Simulation summary

r2SCAN predicts that Sc₇Ge₂N₁₀ (P3̄m1) has a bulk modulus of 141 GPa.
r2SCAN predicts that antifluorite Li₂Te (carriers: holes, per-atom: 0.1) has a superconducting temperature with 0.1 holes per atom in r2SCAN of 0.3 K, a superconducting temperature by anisotropic theory with 0.1 holes per atom in r2SCAN of 0.4 K, an electron-phonon coupling λ with 0.1 holes per atom in r2SCAN of 0.39 and a logarithmic mean energy of the phonons that couple with 0.1 holes per atom in r2SCAN of 13.2 meV.
r2SCAN predicts that IrPTe (Pca2₁) has a formation energy of -0.6 eV per atom.
Boltzmann equation in PET-MAD, on a structure that the potential relaxed and DFT didn't gives ZnBeO₂ (P4̄m2) (temperature: 300, grain: 20) a share of the lattice thermal conductivity that is tunnelling between modes at 300 K by the Boltzmann equation in a learned potential of 0.41 %, a share of the heat-carrying phonons' scattering that is by four-phonon collisions at 300 K by the Boltzmann equation in a learned potential of 4.8 %, a free path beyond which half of the heat is carried at 300 K by the Boltzmann equation in a learned potential of 60.2 nm, a lattice thermal conductivity along a at 300 K by the Boltzmann equation in a learned potential of 43.25 W/(m K), a lattice thermal conductivity along b at 300 K by the Boltzmann equation in a learned potential of 43.25 W/(m K) and a lattice thermal conductivity along c at 300 K by the Boltzmann equation in a learned potential of 33.55 W/(m K).
derived from Boltzmann transport at a constant relaxation time (r2SCAN's bands fitted to HSE06's, with spin-orbit coupling), and from Boltzmann transport with scattering in proportion to the density of states (r2SCAN's bands fitted to HSE06's, with spin-orbit coupling) predicts that TiMoS₄ (P3̄m1) (temperature: 300, bands: hse06) has a Seebeck coefficient without doping at 300 K on which both models agree of 0.0 μV/K.
r2SCAN gives LaNiGe₃ (I4mm) a resistivity at 300 K of a square wire 8 nm wide in r2SCAN of 24.6 μΩ cm.
r2SCAN gives Sc₄Tc₃In (Pmma) a formation energy of -0.2 eV per atom.
r2SCAN predicts that the (11-23) surface of K6O (P-3m1) has a work function of 2.1 eV.
r2SCAN gives TaZn2Al (P4/mmm) a density of 9.44 g/cm³, an energy above competing phases of 43 meV/atom, a cohesive energy of 3.82 eV/atom and a states at Fermi level of 0.20 per eV per atom.
HSE06 gives Ac₂Be₂O₅ (C2/c) a theoretical band gap of 5.8 eV.
r2SCAN predicts that NbGaAl4 (P6322) has a shear modulus of 29 GPa and a Young's modulus of 81 GPa.
r2SCAN predicts that TiNb₃ (Immm) has a formation energy of 0.0 eV per atom.
HSE06 gives Be₂TeSe (Pna2₁) a net magnetic moment of 0.0 μB per atom.
r2SCAN+rVV10 predicts that Cs2GeCl2F2 (Fmm2) has a volume of 28 Å³ per atom.
HSE06 predicts that TaPtAl (P6₃/mmc) has a density of 14.18 g/cm³ and an energy above competing phases of 115 meV/atom.
r2SCAN gives ScPt₂Pb (P6₃/mmc) a volume of 20 Å³ per atom.
strained cells' levels (r2SCAN, without spin-orbit coupling) predicts that LuSbTe3 (R-3m) (temperature: 600, bands: hse06, carriers: holes, doping: 19) has a holes' deformation potential of 2.1 eV.
HSEsol gives OF₂ (Aea2) a theoretical least direct gap of 6.42 eV, a density of 1.46 g/cm³ and an energy above competing phases of 45 meV/atom.
PBEsol predicts that NaNb2CS2 (P63/mmc) has a theoretical band gap of 0.0 eV.
HSE06 gives LaInSe₂ (Amm2) a theoretical least direct gap of 0.76 eV.
PBEsol gives the (10-12) surface of Sc2Nb2SnC3 (P63/mmc) a surface energy of 2.0 J/m².
r2SCAN+U predicts that KGaV₂O₇ (P2₁/c) has a lattice thermal conductivity along a at 300 K by the Boltzmann equation in r2SCAN+U of 2.61 W/(m K), a lattice thermal conductivity along b at 300 K by the Boltzmann equation in r2SCAN+U of 2.26 W/(m K), a lattice thermal conductivity along c at 300 K by the Boltzmann equation in r2SCAN+U of 2.77 W/(m K), a lattice thermal conductivity in its best direction at 300 K by the Boltzmann equation in r2SCAN+U of 2.90 W/(m K), a free path beyond which half of the heat is carried at 300 K by the Boltzmann equation in r2SCAN+U of 23.6 nm and a mean lattice thermal conductivity with one isotope of each element at 300 K by the Boltzmann equation in r2SCAN+U of 2.58 W/(m K).
r2SCAN gives Sr₃PbHf₄Ge₄O₂₀ (C2) a formation energy of -2.9 eV per atom.
HSE06 predicts that NaTaO2 (P63/mmc) has a volume of 11 Å³ per atom.